With r2SCAN+rVV10 on r2SCAN geometries, we obtain for one impact of a neutral 50 eV Ar atom on α-cristobalite SiO₂(101) surface carrying 4.9 OCH₃ per nm² (incident along the normal, on a line that passes 2.00 Å from H 1.9 Å above the top and 1.51 Å from H 0.6 Å above the top, slab at 0 K, at the moment of the greatest force on the projectile) (remark: not checked against measurements; one trajectory, not a mean) an E_pot − E_pot(slab at rest, projectile at ∞) of 27.04 eV.
With DD-PBE0 on HSE06 geometries, we obtain for hafnium-site magnesium next to hafnium-site yttrium in m-hafnium oxide (charge 0, spin 1/2, about C1 symmetry, nucleus: O with 1 O at 1.32 Å, 1 Hf at 2.26 Å and 1 Y at 2.39 Å, 1.32 Å from the atom with the most spin) (remark: the sign means little, as η is near 1) a ¹⁷O NQCC of -14.6 MHz.